r2SCAN gives Zr$_6$Cu$_3$P$_8$ (space group R$\bar{3}$m) a shear modulus of 72 GPa and an elastic modulus (E) of 181 GPa.
PBEsol gives Sr3MgOs2Si3 (space group P4/nmm) a shear modulus of 37 GPa and an elastic modulus (E) of 88 GPa.
r2SCAN gives Na$_2$BiCu$_4$O$_8$ (space group P2/c) a shear modulus of 23 GPa and an elastic modulus (E) of 62 GPa.
r2SCAN predicts that SiCH2 (space group P3m1, #156) has a shear modulus of 32 GPa and an elastic modulus (E) of 77 GPa.
r2SCAN gives Hf$_2$GeB$_2$ (space group P6$_3$/mmc) a shear modulus of 136 GPa and an elastic modulus (E) of 326 GPa.
r2SCAN gives ordered Sn$_{0.5}$Ge$_{0.5}$ (space group F$\bar{4}$3m) a shear modulus of 36 GPa and an elastic modulus (E) of 88 GPa.
r²SCAN+rVV10 predicts that CsTi$_3$InBi$_4$ (space group P6/mmm) has a shear modulus of 16 GPa and an elastic modulus (E) of 42 GPa.
r2SCAN predicts that Hf3BN2 (space group Immm) has a shear modulus of 181 GPa and an elastic modulus (E) of 434 GPa.
r2SCAN predicts that Tb2Se3 (space group Fddd) has a shear modulus of 28 GPa and an elastic modulus (E) of 70 GPa.
r²SCAN+U gives PbZn$_2$O$_4$ (space group P4$_1$22) a shear modulus of 53 GPa and an elastic modulus (E) of 142 GPa.
r²SCAN+rVV10 predicts that AlSb (space group Pm-3n) has a shear modulus of 18 GPa and an elastic modulus (E) of 46 GPa. As measured, AlSb (F-43m) has a shear modulus of 32.5 GPa (isotropic average). As measured, AlSb (zincblende, F-43m) has a Young's modulus of 79.4 GPa (isotropic polycrystal average).
r2SCAN predicts that Th5Ag2Bi (space group I4/mcm) has a shear modulus of 12 GPa and an elastic modulus (E) of 35 GPa.
r2SCAN predicts that ThAs$_2$ (thorium diarsenide) (space group Pnma) has a shear modulus of 56 GPa and an elastic modulus (E) of 141 GPa.
r²SCAN+U predicts that K$_2$Ni$_2$Si$_2$O$_7$ (space group P$\bar{3}$1m) has a shear modulus of 78 GPa and an elastic modulus (E) of 197 GPa.
r2SCAN gives K$_3$Al$_{12}$O$_4$N$_{10}$ (space group P$\bar{4}$2m) a shear modulus of 20 GPa and an elastic modulus (E) of 47 GPa.
r2SCAN predicts that Hf$_2$Be$_{17}$ (space group R$\bar{3}$m) has a shear modulus of 157 GPa and an elastic modulus (E) of 338 GPa.
r2SCAN gives BaLa$_2$AlO$_4$N (space group I4/mcm) a shear modulus of 64 GPa and an elastic modulus (E) of 163 GPa.
r²SCAN+rVV10 predicts that cubic magnesium dioxide has a shear modulus of 95 GPa and an elastic modulus (E) of 234 GPa.
r2SCAN predicts that HfSnS3 (space group Pnma) has a shear modulus of 17 GPa and an elastic modulus (E) of 40 GPa.
r2SCAN gives Ba$_2$ZnHfO$_5$ (space group Imma) a shear modulus of 67 GPa and an elastic modulus (E) of 171 GPa.
r2SCAN predicts that Mn$_4$SiSb$_2$ (space group I4/mcm) has a shear modulus of 37 GPa and an elastic modulus (E) of 89 GPa.
r2SCAN gives CsSc$_3$Ru$_2$Sn (space group P4/nmm) a shear modulus of 21 GPa and an elastic modulus (E) of 52 GPa.
r2SCAN gives OsIr (space group P4/nmm) a shear modulus of 263 GPa and an elastic modulus (E) of 648 GPa.
r²SCAN+rVV10 gives KInTe$_2$ (space group R$\bar{3}$m) a shear modulus of 17 GPa and an elastic modulus (E) of 43 GPa.
r2SCAN gives ScMgFe$_2$Ir$_4$ (space group P4/mmm) a shear modulus of 100 GPa and an elastic modulus (E) of 258 GPa.
r2SCAN gives YN (yttrium mononitride) (space group P6$_3$/mmc) a shear modulus of 55 GPa and an elastic modulus (E) of 146 GPa.
r²SCAN+rVV10 predicts that DyY$_3$S$_6$ (space group P2$_1$/m) has a shear modulus of 43 GPa and an elastic modulus (E) of 111 GPa.
r2SCAN predicts that Sr$_3$Pt$_2$ (space group R$\bar{3}$) has a shear modulus of 18 GPa and an elastic modulus (E) of 46 GPa.
r2SCAN predicts that Mg3HgB6O13 (space group Cmm2) has a shear modulus of 82 GPa and an elastic modulus (E) of 213 GPa.
r²SCAN+rVV10 gives Ca$_2$C$_3$ (space group Pa$\bar{3}$) a shear modulus of 23 GPa and an elastic modulus (E) of 61 GPa.
r2SCAN gives Ba$_3$Pd$_8$Hg (space group R3m) a shear modulus of 29 GPa and an elastic modulus (E) of 79 GPa.
r2SCAN gives LiLa2YTa2O8F4 (space group P-1) a shear modulus of 50 GPa and an elastic modulus (E) of 132 GPa.